DFT results

formula; case; method; remark; result
wurtzite ZnO(0001) film sandwiched between Hf-terminated HfN(111) electrodes under short-circuit conditions; 8-cation-layer monodomain film, rock-salt HfN electrodes strained to match it; LDA on r2SCAN+rVV10 geometries; "the same calculation in r2SCAN+rVV10 missed its lab check; an interface reacted; sensitive to the k-mesh; a band edge is near the Fermi level in r2SCAN+rVV10, so carriers may spill into the film; includes any change in the interface's bonding"; ferroelectric modulation of the electron barrier height (polarisation away from minus towards the electrode) 0.15 eV
a shorted capacitor of polar (Pca21) Hf0.5Zr0.5O2 (001) between Mo(110) electrodes; 8 cation planes thick, ordered alloy, bcc Mo strained to fit the film, single domain, polarization counted from cubic fluorite, with Sn in place of all the outermost cations at its top interface, at the bottom electrode; PBEsol on r2SCAN+rVV10 geometries; "the same calculation in r2SCAN+rVV10 missed its lab check; an interface reacted; includes any change in the interface's bonding"; ferroelectric modulation of the electron barrier height (polarisation away from minus towards the electrode) 0.10 eV
short-circuited TiN(111)/Pca2_1-Hf0.5Zr0.5O2(001)/TiN(111) heterostructure with each electrode terminated by its Ti plane; film thickness 8 cation planes, ordered cation arrangement, misfit strain taken up by rock-salt TiN, sharp interfaces, no domain walls, P measured from cubic fluorite; PBEsol on r2SCAN+rVV10 geometries; "the same calculation in r2SCAN+rVV10 missed its lab check; includes any change in the interface's bonding"; ferroelectric modulation of the electron barrier height (polarisation away from minus towards the electrode) 0.47 eV
short-circuited capacitor of tetragonal P4mm PbZr0.5Ti0.5O3(001) with TiN(001) electrodes; 17 cation planes thick, ending in (Zr,Ti)O2, ordered alloy, rock-salt TiN strained to fit the film, abrupt single-domain model; r2SCAN+rVV10; "this method missed its lab check; the electrode is strained by up to 5.5%; carriers spilled into the film in r2SCAN+rVV10, so barriers and fields reflect a pinned band edge, not the interface; includes any change in the interface's bonding"; "ferroelectric modulation of the electron barrier height (polarisation away from minus towards the electrode) 0.57 eV; λ_eff 0.032 Å"
a shorted capacitor of polar (Pca21) ZrO2 (001) between W(110) electrodes; 10 cation planes thick, bcc W strained to fit the film, abrupt single-domain model, polarization counted from cubic fluorite; PBEsol on r2SCAN+rVV10 geometries; "the same calculation in r2SCAN+rVV10 missed its lab check; includes any change in the interface's bonding"; ferroelectric modulation of the electron barrier height (polarisation away from minus towards the electrode) -0.27 eV
(001)-oriented polar orthorhombic Hf0.5Zr0.5O2 (space group Pca2_1) between short-circuited (110)-oriented tungsten electrodes; 8 cation planes thick, ordered alloy, bcc W strained to fit the film, abrupt single-domain model, polarization counted from cubic fluorite, with Ta in place of all the outermost cations and 1/2 O added for each outermost cation at its top interface, at the bottom electrode; PBEsol on r2SCAN+rVV10 geometries; "the same calculation in r2SCAN+rVV10 missed its lab check; includes any change in the interface's bonding"; ferroelectric modulation of the electron barrier height (polarisation away from minus towards the electrode) -0.48 eV
(111)-oriented polar orthorhombic HfO2 (space group Pca2_1) between short-circuited (0001)-oriented ruthenium electrodes; 6 cation planes thick, hcp Ru strained to fit the film, abrupt single-domain model, polarization counted from cubic fluorite, with 1/2 O removed and 1/2 N added for each outermost cation at its top interface, at the bottom electrode; RPBE on r2SCAN+rVV10 geometries; "the same calculation in r2SCAN+rVV10 missed its lab check; includes any change in the interface's bonding"; ferroelectric modulation of the electron barrier height (polarisation away from minus towards the electrode) -0.27 eV
wurtzite-phase Al0.67Sc0.33N(0001) layer between two platinum (111) contacts held at the same potential; 8 cation planes thick, ordered alloy with zigzag chains of the rarer cation, fcc Pt strained to fit the film, abrupt single-domain model, with Ru in place of the metal of the electrode's first plane at its top interface, at the bottom electrode; spin-polarized r2SCAN+rVV10 on geometries relaxed without spin; "the same calculation in r2SCAN+rVV10 missed its lab check; an electrode reconstructed; includes any change in the interface's bonding"; ferroelectric modulation of the electron barrier height (polarisation away from minus towards the electrode) -0.42 eV